Simulation summary

## indium zinc oxide (amorphous, 1 In per 2 Zn), In atom (neighbours O at 2.04, 2.05, 2.08 and 2.10 Å; nearest metal Zn at 3.05 Å; 2.53 Å from the defect) at an O vacancy (charge +1; the missing O was bonded to 4 In; nearest metals In at 1.9 Å, In at 2.1 Å, In at 2.5 Å, Zn at 2.9 Å and In at 2.9 Å)
LAK on r2SCAN geometries results
remark: not checked against measurements; a learned potential made the glass; it may ionize in a larger cell; the isotropic part lacks core polarization; this form is never the stable one in HSE06
Fermi contact term for ¹¹⁵In: 22.7 MHz
¹¹⁵In A-tensor principal value (smallest by absolute value): 21.0 MHz
principal value of A(¹¹⁵In) with the second-largest magnitude: 21.8 MHz
¹¹⁵In hyperfine interaction along the principal axis of strongest coupling: 25.2 MHz

## amorphous-phase InGaZnO4, In atom (neighbours O at 2.07, 2.10, 2.30, 2.34 and 2.61 Å; nearest metal Ga at 3.04 Å; 2.12 Å from the defect) with the most spin in its sphere at an O vacancy holding two H (charge +1; as H2; the missing O was bonded to 2 In and 1 Ga; nearest metals In at 2.1 Å, Ga at 2.3 Å, In at 3.0 Å, Ga at 3.7 Å and Ga at 3.8 Å)
DFT-r2SCAN results
remark: not checked against measurements; a learned potential made the glass; it may ionize in a larger cell; this method's Ga and In couplings were 30 to 70% too small in two measured radicals; the isotropic part lacks core polarization; this form is never the stable one in HSE06
Fermi contact term for ¹¹⁵In: 5879 MHz
¹¹⁵In A-tensor principal value (smallest by absolute value): 5804 MHz
principal value of A(¹¹⁵In) with the second-largest magnitude: 5807 MHz
¹¹⁵In hyperfine interaction along the principal axis of strongest coupling: 6027 MHz

## amorphous indium gallium zinc oxide with an atomic ratio of In:Ga:Zn = 2:1:2, In atom (neighbours O at 2.13, 2.17, 2.18, 2.21, 2.21 and 2.24 Å; nearest metal Zn at 2.96 Å; 4.85 Å from the defect) at an O vacancy (charge +1; the missing O was bonded to 1 In and 3 Zn; nearest metals In at 2.2 Å, Zn at 2.2 Å, Zn at 2.3 Å, Zn at 2.5 Å and Zn at 3.7 Å)
DFT-r2SCAN results
remark: not checked against measurements; a learned potential made the glass; it may ionize in a larger cell; this method's Ga and In couplings were 30 to 70% too small in two measured radicals; the isotropic part lacks core polarization; this form is never the stable one in HSE06
Fermi contact term for ¹¹⁵In: 124 MHz
¹¹⁵In A-tensor principal value (smallest by absolute value): 123 MHz
principal value of A(¹¹⁵In) with the second-largest magnitude: 124 MHz
¹¹⁵In hyperfine interaction along the principal axis of strongest coupling: 125 MHz

## indium gallium oxide (amorphous, 1 In per 2 Ga), In atom (neighbours O at 2.14, 2.16, 2.20, 2.35 and 2.54 Å; nearest metal In at 3.05 Å; 2.26 Å from the defect) with the most spin in its sphere at an O vacancy (charge +1; the missing O was bonded to 4 In; nearest metals In at 2.2 Å, In at 2.3 Å, In at 2.3 Å, Ga at 3.3 Å and Ga at 3.6 Å)
HSE06 on r2SCAN geometries results
remark: not checked against measurements; a learned potential made the glass; it may ionize in a larger cell; this method's Ga and In couplings were 30 to 70% too small in two measured radicals; the isotropic part lacks core polarization; this form is never the stable one in HSE06
Fermi contact term for ¹¹⁵In: 2717 MHz
¹¹⁵In A-tensor principal value (smallest by absolute value): 2673 MHz
principal value of A(¹¹⁵In) with the second-largest magnitude: 2675 MHz
¹¹⁵In hyperfine interaction along the principal axis of strongest coupling: 2805 MHz

## amorphous In-Ga-Zn oxide (In:Ga:Zn = 2:1:3), In atom (neighbours O at 2.03, 2.15, 2.16, 2.16 and 2.30 Å; nearest metal Ga at 3.08 Å; 6.15 Å from the defect) at an O vacancy (charge +1; the missing O was bonded to 3 In and 1 Zn; nearest metals In at 2.3 Å, In at 2.4 Å, Zn at 2.5 Å, In at 2.8 Å and Ga at 3.0 Å)
DFT-r2SCAN results
remark: not checked against measurements; a learned potential made the glass; this method's Ga and In couplings were 30 to 70% too small in two measured radicals; the isotropic part lacks core polarization; this form is never the stable one in HSE06
Fermi contact term for ¹¹⁵In: 38.3 MHz
¹¹⁵In A-tensor principal value (smallest by absolute value): 37.5 MHz
principal value of A(¹¹⁵In) with the second-largest magnitude: 38.3 MHz
¹¹⁵In hyperfine interaction along the principal axis of strongest coupling: 39.1 MHz

## indium zinc oxide (amorphous, 1 In per 1 Zn), In atom (neighbours O at 2.10, 2.15, 2.15, 2.16, 2.28 and 2.31 Å; nearest metal Zn at 2.99 Å; 3.07 Å from the defect) at interstitial H (charge 0; as H on metal; nearest metals Zn at 1.7 Å, Zn at 1.8 Å, In at 3.0 Å, In at 3.1 Å and Zn at 3.2 Å)
HSE06 on r2SCAN geometries results
remark: a learned potential made the glass; the structure isn't a minimum in HSE06; this method's Ga and In couplings were 30 to 70% too small in two measured radicals; the isotropic part lacks core polarization; this form is never the stable one in HSE06
Fermi contact term for ¹¹⁵In: -42.5 MHz
¹¹⁵In A-tensor principal value (smallest by absolute value): -41.4 MHz
principal value of A(¹¹⁵In) with the second-largest magnitude: -42.6 MHz
¹¹⁵In hyperfine interaction along the principal axis of strongest coupling: -43.5 MHz

## amorphous In-Ga-Zn oxide (In:Ga:Zn = 1:2:1), In atom (neighbours O at 2.09, 2.14, 2.20, 2.24, 2.24 and 2.34 Å; nearest metal Ga at 2.95 Å; 4.74 Å from the defect) at an O vacancy (charge +1; the missing O was bonded to 1 In, 1 Ga and 1 Zn; nearest metals Ga at 1.9 Å, Zn at 2.0 Å, In at 2.6 Å, In at 3.1 Å and Ga at 3.4 Å)
LAK on r2SCAN geometries results
remark: not checked against measurements; a learned potential made the glass; the isotropic part lacks core polarization; this form is never the stable one in HSE06
Fermi contact term for ¹¹⁵In: 126 MHz
¹¹⁵In A-tensor principal value (smallest by absolute value): 123 MHz
principal value of A(¹¹⁵In) with the second-largest magnitude: 123 MHz
¹¹⁵In hyperfine interaction along the principal axis of strongest coupling: 131 MHz

## indium gallium oxide (amorphous, 1 In per 1 Ga), In atom (neighbours O at 2.04, 2.05, 2.10 and 2.28 Å; nearest metal Ga at 3.07 Å; 2.33 Å from the defect) at an O vacancy holding one H (charge 0; as H on metal; the missing O was bonded to 3 In and 1 Ga; nearest metals In at 1.6 Å, Ga at 2.2 Å, In at 2.3 Å, In at 3.3 Å and Ga at 3.6 Å)
LAK on r2SCAN geometries results
remark: not checked against measurements; a learned potential made the glass; the isotropic part lacks core polarization; this form is never the stable one in HSE06
Fermi contact term for ¹¹⁵In: 655 MHz
¹¹⁵In A-tensor principal value (smallest by absolute value): 605 MHz
principal value of A(¹¹⁵In) with the second-largest magnitude: 609 MHz
¹¹⁵In hyperfine interaction along the principal axis of strongest coupling: 752 MHz

## amorphous In-Ga-Zn oxide (In:Ga:Zn = 3:1:1), In atom (neighbours O at 2.10, 2.11, 2.28 and 2.29 Å; nearest metal Ga at 3.21 Å; 2.12 Å from the defect) with the most spin in its sphere at an O vacancy (charge +1; the missing O was bonded to 4 In; nearest metals In at 2.1 Å, In at 2.2 Å, In at 2.6 Å, In at 2.6 Å and In at 3.7 Å)
HSE06 on r2SCAN geometries results
remark: not checked against measurements; a learned potential made the glass; it may ionize in a larger cell; this method's Ga and In couplings were 30 to 70% too small in two measured radicals; the isotropic part lacks core polarization; this form is never the stable one in HSE06
Fermi contact term for ¹¹⁵In: 2447 MHz
¹¹⁵In A-tensor principal value (smallest by absolute value): 2391 MHz
principal value of A(¹¹⁵In) with the second-largest magnitude: 2396 MHz
¹¹⁵In hyperfine interaction along the principal axis of strongest coupling: 2552 MHz

## amorphous indium gallium zinc oxide with an atomic ratio of In:Ga:Zn = 3:2:1, In atom (neighbours O at 2.07, 2.13, 2.26 and 2.29 Å; nearest metal Zn at 2.93 Å; 1.61 Å from the defect) with the most spin in its sphere at an O vacancy (charge +1; the missing O was bonded to 3 In and 1 Ga; nearest metals In at 1.6 Å, Ga at 2.0 Å, In at 2.5 Å, In at 2.7 Å and Zn at 3.3 Å)
DFT-r2SCAN results
remark: not checked against measurements; a learned potential made the glass; it may ionize in a larger cell; this method's Ga and In couplings were 30 to 70% too small in two measured radicals; the isotropic part lacks core polarization; this form is never the stable one in HSE06
Fermi contact term for ¹¹⁵In: 2773 MHz
¹¹⁵In A-tensor principal value (smallest by absolute value): 2750 MHz
principal value of A(¹¹⁵In) with the second-largest magnitude: 2752 MHz
¹¹⁵In hyperfine interaction along the principal axis of strongest coupling: 2816 MHz

## amorphous In-Ga-Zn oxide (In:Ga:Zn = 4:2:3), In atom (neighbours O at 2.09, 2.11, 2.16, 2.18 and 2.20 Å; nearest metal In at 3.22 Å; 4.87 Å from the defect) at an O vacancy (charge +1; the missing O was bonded to 3 In; nearest metals In at 1.9 Å, In at 2.2 Å, In at 2.3 Å, Ga at 3.0 Å and Zn at 3.1 Å)
HSE06 on r2SCAN geometries results
remark: not checked against measurements; a learned potential made the glass; it may ionize in a larger cell; this method's Ga and In couplings were 30 to 70% too small in two measured radicals; the isotropic part lacks core polarization; this form is never the stable one in HSE06
Fermi contact term for ¹¹⁵In: 124 MHz
¹¹⁵In A-tensor principal value (smallest by absolute value): 120 MHz
principal value of A(¹¹⁵In) with the second-largest magnitude: 120 MHz
¹¹⁵In hyperfine interaction along the principal axis of strongest coupling: 132 MHz

## amorphous indium gallium zinc oxide with an atomic ratio of In:Ga:Zn = 1:1:2, In atom (neighbours O at 2.09, 2.13, 2.19, 2.20, 2.23 and 2.29 Å; nearest metal Zn at 2.99 Å; 5.05 Å from the defect) at an O vacancy (charge +1; the missing O was bonded to 1 Ga and 2 Zn; nearest metals Ga at 1.9 Å, Zn at 2.1 Å, Zn at 2.5 Å, Zn at 3.2 Å and Ga at 3.3 Å)
HSE06 on r2SCAN geometries results
remark: not checked against measurements; a learned potential made the glass; this method's Ga and In couplings were 30 to 70% too small in two measured radicals; the isotropic part lacks core polarization; this form is never the stable one in HSE06
Fermi contact term for ¹¹⁵In: 72.7 MHz
¹¹⁵In A-tensor principal value (smallest by absolute value): 69.4 MHz
principal value of A(¹¹⁵In) with the second-largest magnitude: 69.7 MHz
¹¹⁵In hyperfine interaction along the principal axis of strongest coupling: 78.8 MHz

## amorphous indium gallium zinc oxide with an atomic ratio of In:Ga:Zn = 1:4:1, In atom (neighbours O at 2.01, 2.11, 2.22, 2.34 and 2.37 Å; nearest metal Ga at 2.94 Å; 2.32 Å from the defect) at an O vacancy (charge +1; the missing O was bonded to 3 In and 1 Ga; nearest metals Ga at 1.9 Å, In at 2.3 Å, In at 2.6 Å, In at 2.6 Å and Ga at 3.2 Å)
HSE06 on r2SCAN geometries results
remark: not checked against measurements; a learned potential made the glass; this method's Ga and In couplings were 30 to 70% too small in two measured radicals; the isotropic part lacks core polarization; this form is never the stable one in HSE06
Fermi contact term for ¹¹⁵In: 789 MHz
¹¹⁵In A-tensor principal value (smallest by absolute value): 767 MHz
principal value of A(¹¹⁵In) with the second-largest magnitude: 770 MHz
¹¹⁵In hyperfine interaction along the principal axis of strongest coupling: 831 MHz

## amorphous-phase In2O3, In atom (neighbours O at 2.07, 2.09, 2.17, 2.18 and 2.30 Å; nearest metal In at 3.14 Å; 5.12 Å from the defect) at an O vacancy holding one H (charge 0; as H on metal; the missing O was bonded to 3 In; nearest metals In at 1.6 Å, In at 2.1 Å, In at 2.4 Å, In at 3.1 Å and In at 3.8 Å)
LAK on r2SCAN geometries results
remark: not checked against measurements; a learned potential made the glass; the isotropic part lacks core polarization; this form is never the stable one in HSE06
Fermi contact term for ¹¹⁵In: 100 MHz
¹¹⁵In A-tensor principal value (smallest by absolute value): 96.0 MHz
principal value of A(¹¹⁵In) with the second-largest magnitude: 97.0 MHz
¹¹⁵In hyperfine interaction along the principal axis of strongest coupling: 106 MHz

## amorphous In-Ga-Zn oxide (In:Ga:Zn = 1:1:4), In atom (neighbours O at 2.11, 2.13, 2.14, 2.22 and 2.27 Å; H at 1.98 Å; nearest metal Zn at 3.15 Å; 1.98 Å from the defect) at interstitial H (charge 0; as H on metal; nearest metals Zn at 1.7 Å, In at 2.0 Å, Zn at 2.7 Å, In at 2.8 Å and Zn at 3.2 Å)
DFT-r2SCAN results
remark: a learned potential made the glass; the structure isn't a minimum in HSE06; this method's Ga and In couplings were 30 to 70% too small in two measured radicals; the isotropic part lacks core polarization; this form is never the stable one in HSE06
Fermi contact term for ¹¹⁵In: -230 MHz
¹¹⁵In A-tensor principal value (smallest by absolute value): -211 MHz
principal value of A(¹¹⁵In) with the second-largest magnitude: -239 MHz
¹¹⁵In hyperfine interaction along the principal axis of strongest coupling: -240 MHz

## amorphous In-Ga-Zn oxide (In:Ga:Zn = 3:1:2), In atom (neighbours O at 2.04, 2.08, 2.08 and 2.14 Å; nearest metal In at 3.24 Å; 4.4 Å from the defect) at an O vacancy (charge +1; the missing O was bonded to 1 In, 1 Ga and 2 Zn; nearest metals In at 1.8 Å, Zn at 2.2 Å, Zn at 2.6 Å, Ga at 3.0 Å and Ga at 3.6 Å)
DFT-r2SCAN results
remark: not checked against measurements; a learned potential made the glass; this method's Ga and In couplings were 30 to 70% too small in two measured radicals; the isotropic part lacks core polarization; this form is never the stable one in HSE06
Fermi contact term for ¹¹⁵In: 76.7 MHz
¹¹⁵In A-tensor principal value (smallest by absolute value): 74.7 MHz
principal value of A(¹¹⁵In) with the second-largest magnitude: 75.2 MHz
¹¹⁵In hyperfine interaction along the principal axis of strongest coupling: 80.1 MHz